Computed values

We ran r2SCAN on an O atom (bonded to 4 In; to 3 In and 1 Ga without the defect; 3.35 Å from the defect) at an O vacancy (charge 0; the missing O was bonded to 3 In and 1 Ga; nearest metals Ga at 1.5 Å, In at 2.2 Å, In at 2.2 Å, In at 2.8 Å and In at 3.6 Å) in amorphous In-Ga-Zn oxide (In:Ga:Zn = 10:1:1) (remark: not checked against measurements; a learned potential made the glass; the structure isn't a minimum in HSE06; includes a lasting rearrangement of the glass; with the core hole its sign may differ) and found that its initial-state contribution to the O 1s binding energy shift from the average over O atoms in the defect-free film is -0.06 eV and its ΔEB(O 1s, initial state) with respect to the same site in the defect-free cell is -0.24 eV.

We ran r2SCAN with half a core hole on an O atom (neighbours Zn at 1.95 Å (which has 4 O), Zn at 1.96 Å (4 O), In at 2.09 Å (5 O), Zn at 2.14 Å (4 O)) in amorphous oxide of In and Zn in the atomic ratio 1:2 (pristine, quenched model 7, 1 eV broadening, energies calibrated against the measured ZnO peak) (remark: such values missed their lab check; a learned potential made the glass) and found that its E_onset (O K-edge, σ = 0.25 Mb) is 531.68 eV, its E_centroid (O K-edge XAS, 528–548 eV) is 538.69 eV, its 1st peak energy in O K-XANES (of 2 peaks) is 535.2 eV and its E_peak (O K-edge XAS, 2nd of 2 peaks) is 538.7 eV.